Calculated properties

DD-r2SCANH predicts that a neutral missing phosphorus atom (site 7 of 7) in Al3 Ga1 In3 P7 (space group Cm) (supercell size: 42 atoms) (remark: doubtful) has a net μ_spin per cell of 0.500 Bohr magnetons and a maximum spin magnetic moment on a single atom of 0.040 Bohr magnetons. mTASK gives platinum substituting for zinc in zinc monoxide (space group F-43m) (substitution level 1/16) (remark: doubtful) a net μ_spin per cell of 2.031 Bohr magnetons. r²SCAN predicts that a neutral missing indium atom in H1 In1 K1 (space group R-3m) (supercell size: 24 atoms) (remark: doubtful: the moment doesn't fit the electron count, so bands are partly filled on this k-mesh) has a net μ_spin per cell of 0.778 Bohr magnetons and a maximum spin magnetic moment on a single atom of 0.056 Bohr magnetons. DD-r2SCANH gives a neutral calcium antisite on the arsenic site in As1 Ca3 P2 (space group P-62m) (supercell size: 36 atoms) (remark: doubtful) a net μ_spin per cell of 1 Bohr magnetons. PBEsol predicts that cobalt substituting for niobium in rhombohedral perovskite potassium metaniobate (substitution level 1/7) has a net μ_spin per cell of 2 Bohr magnetons and a maximum spin magnetic moment on a single atom of 1.121 Bohr magnetons. r²SCAN gives neutral copper in an interstitial position in Bi1 Cs1 O2 (space group C2/c) (supercell size: 32 atoms) a net μ_spin per cell of 1 Bohr magnetons and a maximum spin magnetic moment on a single atom of 0.192 Bohr magnetons. r2SCAN+rVV10 gives nitrogen substituting for oxygen in O6 Ru1 Sc1 Sr2 (space group R-3) (substitution level 1/18) (remark: not the ground state) a net μ_spin per cell of 6 Bohr magnetons and a maximum spin magnetic moment on a single atom of 1.742 Bohr magnetons. LDA+SOC gives zirconium substituting for copper in 2H-copper aluminum dioxide (substitution level 1/8) a net μ_spin per cell of 1.006 Bohr magnetons, a maximum spin magnetic moment on a single atom of 0.331 Bohr magnetons and a largest magnitude of the atomic orbital moment μL of 0.035 Bohr magnetons.